DFT results

Mo(N(CH3)2)4 adsorbed on Mo(321) precovered with 3.0 N(CH3)2 per nm², 1.67 nm² cell by rev-vdW-DF2 => net Bader charge on the adsorbate -0.92 e, work function change on adsorption -0.25 eV, highest harmonic wavenumber of the adsorbate 3064 cm-1
Si2Cl6 adsorbed on fluorinated anatase TiO2(101), with 5.2 terminal F and 5.2 bridging F per nm², coverage 0.86 per nm², intact by r²SCAN+rVV10 => net Bader charge on the adsorbate 0.05 e, vacuum level shift on adsorption 0.01 eV
atomic H adsorbed on Ir(111) precovered with 3.9 N per nm², 1.03 nm² cell by rev-vdW-DF2 => net Bader charge on the adsorbate -0.05 e, work function change on adsorption 0.00 eV, highest harmonic wavenumber of the adsorbate 2123 cm-1
Ni(PF3)3 adsorbed on Al-terminated NiAl(100) by rev-vdW-DF2 (remark: some starts fell apart, so it may be short-lived) => net Bader charge on the adsorbate -1.39 e, work function change on adsorption (one adsorbate per 1.49 nm²) 0.02 eV, highest harmonic wavenumber of the adsorbate 849 cm-1
atomic N on Al–Co-terminated CoAl(110) in the presence of 5.5 adsorbed Al(CH<sub>3</sub>) per nm², 0.91 nm² cell by rev-vdW-DF2 => net Bader charge on the adsorbate -1.68 e, work function change on adsorption -0.14 eV, highest harmonic wavenumber of the adsorbate 750 cm-1
SiHCl<sub>2</sub> adsorbed on the Si-terminated (011) surface of MnP-type RhSi (axes b < a < c) with 12.6 Si per nm² adsorbed beforehand, 1.58 nm² cell by rev-vdW-DF2 (remark: the search may have missed a lower arrangement of the layer) => net Bader charge on the adsorbate -0.16 e, work function change on adsorption 0.09 eV, highest harmonic wavenumber of the adsorbate 2154 cm-1
SiMe4 adsorbed on hydroxylated bixbyite In2O3(111), with 3.4 bridging OH per nm², coverage 0.56 per nm², intact by r²SCAN+rVV10 => net Bader charge on the adsorbate 0.00 e, vacuum level shift on adsorption -0.02 eV
CH3 adsorbed on Ru(0001) precovered with 2.9 PF3 per nm², 1.02 nm² cell by rev-vdW-DF2 => net Bader charge on the adsorbate -0.25 e, work function change on adsorption -0.22 eV, highest harmonic wavenumber of the adsorbate 2812 cm-1
TaF<sub>5</sub>(ads) on Al<sub>3</sub>Ta(110) (Al-term., 3.6 CH<sub>3</sub>CH(CH<sub>2</sub>)CH<sub>3</sub>/nm² preadsorbed), 1.4 nm² cell by rev-vdW-DF2 (remark: the layer rearranges into a higher form than its reference, and a lower one may exist; an adsorbed state may be short-lived) => net Bader charge on the adsorbate -1.83 e, work function change on adsorption 0.25 eV, highest harmonic wavenumber of the adsorbate 615 cm-1
RuCp2 adsorbed on Ge(111), with one Cl on each top Ge atom, coverage 0.80 per nm², intact by r²SCAN+rVV10 (remark: the gap nearly closes, so it's sensitive to the cell and method) => net Bader charge on the adsorbate 0.07 e, vacuum level shift on adsorption -0.31 eV
Co(iPr-dad)2 adsorbed on Co/Si-terminated CoSi(100) precovered with 10.2 H per nm², 1.56 nm² cell, iPr-dad: 1,4-diisopropyl-1,4-diazabutadiene by rev-vdW-DF2 => net Bader charge on the adsorbate 0.38 e, work function change on adsorption -1.33 eV, highest harmonic wavenumber of the adsorbate 3095 cm-1
NH<sub>2</sub> on β-Si<sub>3</sub>N<sub>4</sub>(0001) with 6.0 Si-H and 6.0 NH per nm², coverage 0.67 per nm², intact by r²SCAN+rVV10 (remark: at best metastable, as a reacted form is lower in r2SCAN+rVV10) => net Bader charge on the adsorbate -0.01 e, vacuum level shift on adsorption -0.32 eV, magnitude of the adsorbate's Hirshfeld spin moment 0.94 μB
AlH(CH<sub>3</sub>)* on Al/Sc-terminated Al<sub>3</sub>Sc(111) precovered with 8.6 Br*/nm², 1.16 nm² cell by rev-vdW-DF2 (remark: an adsorbed state may be short-lived) => net Bader charge on the adsorbate 0.34 e, work function change on adsorption -0.12 eV, highest harmonic wavenumber of the adsorbate 3043 cm-1
Hf(NMe2)4 adsorbed on GaN(10-10), with one NH2 on each top Ga and one H on each top N, coverage 1.01 per nm², intact by r²SCAN+rVV10 => net Bader charge on the adsorbate -0.02 e, vacuum level shift on adsorption 0.63 eV
Rh(MeCp)(chd) adsorbed on Rh(111) precovered with 10.2 H per nm², 1.57 nm² cell, chd: 1,3-cyclohexadiene by rev-vdW-DF2 => net Bader charge on the adsorbate 0.27 e, work function change on adsorption -1.55 eV, highest harmonic wavenumber of the adsorbate 3129 cm-1
CH<sub>3</sub>C(CH<sub>2</sub>)(CH<sub>3</sub>)N on Si-terminated Mo<sub>3</sub>Si(110) with 14.8 preadsorbed Si atoms per nm², 1.35 nm² cell by rev-vdW-DF2 (remark: the surface itself rearranges; an adsorbed state may be short-lived; the layer has a lower arrangement that the search missed) => net Bader charge on the adsorbate -2.10 e, work function change on adsorption -0.41 eV, highest harmonic wavenumber of the adsorbate 3012 cm-1
H2 adsorbed on Al-terminated γ-TiAl(110) precovered with 4.4 N(CH3)2 per nm², 1.37 nm² cell by rev-vdW-DF2 => net Bader charge on the adsorbate -0.01 e, work function change on adsorption 0.01 eV, highest harmonic wavenumber of the adsorbate 4263 cm-1
cyclo[CH(SiH)CHCHCHCH](ads) on HfSi(210) (Si-terminated, axis convention b < c < a) by rev-vdW-DF2 => net Bader charge on the adsorbate -0.49 e, work function change on adsorption (one adsorbate per 1.07 nm²) -0.38 eV, highest harmonic wavenumber of the adsorbate 3129 cm-1
SiH2Cl adsorbed on Ni/Si-terminated NiSi(111) precovered with 0.6 iPr-dad per nm², 1.54 nm² cell, iPr-dad: 1,4-diisopropyl-1,4-diazabutadiene by rev-vdW-DF2 => net Bader charge on the adsorbate -0.19 e, work function change on adsorption 0.21 eV, highest harmonic wavenumber of the adsorbate 2131 cm-1
EtSH adsorbed on bare GaSb(110), coverage 0.63 per nm², intact by r²SCAN+rVV10 => net Bader charge on the adsorbate 0.08 e, vacuum level shift on adsorption -0.46 eV
SiH2Cl adsorbed on Si-terminated CoSi2(111) precovered with 1.3 iPr-amd per nm², 1.49 nm² cell, iPr-amd: N,N'-diisopropylacetamidinate by rev-vdW-DF2 => net Bader charge on the adsorbate -0.18 e, work function change on adsorption 0.04 eV, highest harmonic wavenumber of the adsorbate 2103 cm-1
aniline adsorbed on bare tetragonal SrTiO3(001), TiO2-ended, coverage 0.83 per nm², intact by r²SCAN+rVV10 (remark: the real surface's reconstruction is left out) => net Bader charge on the adsorbate 0.10 e, vacuum level shift on adsorption -0.72 eV
WCl<sub>5</sub> on θ-TaN(0001) with a full NH layer in place of the next N layer, coverage 1.12 per nm², intact by r²SCAN+rVV10 (remark: the program warned about an electronic state; an idealized termination) => net Bader charge on the adsorbate -0.66 e, work function change on adsorption 2.29 eV, magnitude of the adsorbate's Hirshfeld spin moment 1.74 μB
cyclo[CCCH2CHCHCHCHCH] adsorbed on Al/Cu-terminated θ-CuAl2(101) by rev-vdW-DF2 => net Bader charge on the adsorbate -1.99 e, work function change on adsorption (one adsorbate per 1.41 nm²) -0.22 eV, highest harmonic wavenumber of the adsorbate 3039 cm-1